When a free-standing (001) slab of monoclinic (P21/c) ZrO2 with 6 cation layers (with 2 H2O taken up on each face per 27 Å² cell) is calculated with r²SCAN+rVV10 (remark: not checked against measurements), the average metal–oxygen bond distance for surface O bonded to 2 cations is 2.05 Å, the mean Bader charge q_B of μ_2-O at the surface is -1.28 e, the average metal–oxygen bond distance for surface O bonded to 3 cations is 2.11 Å, the mean Bader charge q_B of μ_3-O at the surface is -1.31 e, the mean cation–OH bond distance for 2-fold coordinated OH at the surface is 2.20 Å and the average Bader charge of surface OH bonded to 2 cations is -0.71 e.
When a free-standing (-111) slab of monoclinic (P21/c) HfO2 with 5 cation layers (2×1 cell, bare) is calculated with r²SCAN+rVV10 (remark: not checked against measurements), the average metal–oxygen bond distance for surface O bonded to 2 cations is 1.97 Å, the mean Bader charge q_B of μ_2-O at the surface is -1.21 e, the average metal–oxygen bond distance for surface O bonded to 3 cations is 2.13 Å, the mean Bader charge q_B of μ_3-O at the surface is -1.33 e, the average metal–oxygen bond distance for surface O bonded to 4 cations is 2.18 Å and the mean Bader charge q_B of μ_4-O at the surface is -1.35 e.
We ran r²SCAN+rVV10 on a polar o-phase (Pca21) Hf0.5Zr0.5O2 (001) film with 7 layers of metal ions and vacuum on both sides (polar axis c, Hf and Zr in alternate planes, bare, faces named by its polarization as cut) (remark: not checked against measurements; the film left that phase as it relaxed, and what it became depends on the search) and found that its mean bond length of oxygen with 2 cation neighbours on the negatively polarised face is 2.03 Å, its average net Bader charge of O with 2 cation neighbors at the P− surface is -1.28 e, its mean bond length of oxygen with 3 cation neighbours on the negatively polarised face is 2.06 Å, its average net Bader charge of O with 3 cation neighbors at the P− surface is -1.28 e, its mean bond length of oxygen with 4 cation neighbours on the negatively polarised face is 2.24 Å and its average net Bader charge of O with 4 cation neighbors at the P− surface is -1.37 e.